{"formula": "barium magnesium cadmium germanide (BaMgCdGe2)", "sg": "F222", "xc": "GGA-PBEsol", "density of states N(E) averaged over approximately EF ± 0.4 eV [states/eV per atom]": 0.363, "highest phonon frequency at q = 0 for the cell used in the calculation [1/cm]": 236.7, "BaMg2Ge2–BaCd2Ge2 mixing energy (I4/mmm endmembers as reference) [meV/atom]": -13.17}
{"formula": "Zr4Ta4Ag3Au", "sg": "I4mm", "xc": "rVV10", "density of states N(E) averaged over approximately EF ± 0.4 eV [states/eV per atom]": 0.854}
{"formula": "titanium iridium antimonide (Ti6IrSb)", "sg": "Pm-3", "xc": "r²SCAN", "density of states N(E) averaged over approximately EF ± 0.4 eV [states/eV per atom]": 1.129, "highest phonon frequency at q = 0 for the cell used in the calculation [1/cm]": 325.8, "Ti3Ir–Ti3Sb mixing energy (Pm-3n endmembers as reference) [meV/atom]": 0.905}
{"formula": "RhAg4 intermetallic", "sg": "I4/m", "xc": "optB88-vdW", "density of states N(E) averaged over approximately EF ± 0.4 eV [states/eV per atom]": 0.654}